Simulation summary

Crystal; Symmetry; Functional; Result; observed
PbLuO2F; Pnma; r²SCAN; net spin moment 0.00 μB per atom; -
NiSe6Br2; P-1, No. 2; r2SCAN+rVV10; "D_calc 4.92 g/cm³; E_compound − E_competing phases 80 meV per atom; atomization energy per atom 2.83 eV/atom"; -
AuPmSb; P6_3/mmc, No. 194; r²SCAN; "D_calc 10.04 g/cm³; E_compound − E_competing phases -1 meV per atom; density of states at the Fermi level 0.04 per eV per atom"; -
RbC6F; P-3m1; r2SCAN+rVV10; net spin moment 0.00 μB per atom; -
Ni7O8; P4/mmm, No. 123; r2SCAN+U; net spin moment 0.00 μB per atom; -
MnNi2; Pnma; r²SCAN; calculated energy band gap 0.00 eV; -
TaEuBa2O6; R-3, No. 148; r²SCAN; "D_calc 7.56 g/cm³; E_compound − E_competing phases -59 meV per atom; atomization energy per atom 6.39 eV/atom"; -
cubic perovskite NiTlF3; Pm-3m, No. 221; r2SCAN+U; "largest site-resolved magnetic moment 1.75 μB; spontaneous magnetization 0.00 T; energy advantage of parallel spin alignment over the best alternative arrangement -60 meV per magnetic atom"; NiTlF3 (6H, P63/mmc): saturation moment per atom 0.084 μB (77 K)